{"formula": "O10Sn3Sr4(100)", "sg": "I4/mmm, No. 139", "case": "O10Sn3Sr4-terminated, with O10Sn3Sr4 beneath", "xc": "DFT (r2SCAN)", "shift of the outer Sn atoms toward the vacuum, relative to the slab midplane [Å]": -0.04, "shift of the outer Sr atoms toward the vacuum, relative to the slab midplane [Å]": -0.25}